Computed values

K2USb2Se6 [C2/m] by r2SCAN+rVV10 → mean Bader charge on potassium atoms 0.81 e, mean Bader charge on uranium atoms 1.97 e, mean Bader charge on antimony atoms 1.08 e, mean Bader charge on selenium atoms -0.96 e
BiPd8Mg2 [#71] by r²SCAN → mean Bader charge on magnesium atoms 1.60 e, mean Bader charge on palladium atoms -0.48 e, mean Bader charge on bismuth atoms 0.68 e
La2Si2O7 [#1] by r²SCAN → mean Bader charge on lanthanum atoms 2.26 e, mean Bader charge on silicon atoms 3.30 e, mean Bader charge on oxygen atoms -1.59 e
SnRb2I2Cl2 [#139] by r2SCAN+rVV10 → mean Bader charge on rubidium atoms 0.86 e, mean Bader charge on tin atoms 1.20 e, mean Bader charge on iodine atoms -0.71 e, mean Bader charge on chlorine atoms -0.76 e
VTa2Sb [#40] by r²SCAN → mean Bader charge on tantalum atoms 0.28 e, mean Bader charge on vanadium atoms 0.58 e, mean Bader charge on antimony atoms -1.13 e
RhPd2Bi [P4/mmm] by r²SCAN → mean Bader charge on rhodium atoms -0.25 e, mean Bader charge on palladium atoms -0.23 e, mean Bader charge on bismuth atoms 0.71 e
WFeB2 [Amm2] by r²SCAN → mean Bader charge on tungsten atoms 0.91 e, mean Bader charge on iron atoms 0.53 e, mean Bader charge on boron atoms -0.72 e
PtMn2N [#59] by r²SCAN → mean Bader charge on manganese atoms 1.17 e, mean Bader charge on platinum atoms -0.77 e, mean Bader charge on nitrogen atoms -1.56 e
C18H12Br2 [#14] by r2SCAN+rVV10 → mean Bader charge on carbon atoms -0.03 e, mean Bader charge on hydrogen atoms 0.06 e, mean Bader charge on bromine atoms -0.10 e
Sn4CuTi [#124] by r²SCAN → mean Bader charge on titanium atoms 0.93 e, mean Bader charge on copper atoms -0.18 e, mean Bader charge on tin atoms -0.19 e
MnK5H8 [#65] by r²SCAN → mean Bader charge on potassium atoms 0.80 e, mean Bader charge on manganese atoms 0.97 e, mean Bader charge on hydrogen atoms -0.62 e
RuFeHfSc [#216] by r²SCAN → mean Bader charge on scandium atoms 1.47 e, mean Bader charge on hafnium atoms 1.33 e, mean Bader charge on iron atoms -0.96 e, mean Bader charge on ruthenium atoms -1.84 e
Sc8As3Te4Se [R-3m] by r²SCAN → mean Bader charge on scandium atoms 1.59 e, mean Bader charge on arsenic atoms -1.94 e, mean Bader charge on tellurium atoms -1.34 e, mean Bader charge on selenium atoms -1.57 e
La2CuAl2 [C2/m] by r²SCAN → mean Bader charge on lanthanum atoms 1.09 e, mean Bader charge on copper atoms -1.39 e, mean Bader charge on aluminum atoms -0.40 e
Rh5HfGe [#123] by r²SCAN → mean Bader charge on hafnium atoms 1.79 e, mean Bader charge on rhodium atoms -0.44 e, mean Bader charge on germanium atoms 0.39 e
Sn2Pd6S [#189] by r²SCAN → mean Bader charge on palladium atoms -0.17 e, mean Bader charge on tin atoms 0.74 e, mean Bader charge on sulfur atoms -0.45 e